{"compound": "monoclinic hafnium(IV) oxide", "system": "Al(Hf)–W(Hf) pair, charge 0, spin 1/2, about C1 symmetry, nucleus: Hf with 7 O at 2.02 to 2.24 Å, 3.38 Å from the atom with the most spin", "method": "DD-PBE0 on HSE06 geometries", "remark": "hardly checked against measurements for such a metal; the isotropic part lacks core polarization", "isotropic ¹⁷⁷Hf hyperfine coupling a [MHz]": 30.4, "axial ¹⁷⁷Hf hyperfine coupling b (A∥ = a + 2b) [MHz]": 1.07}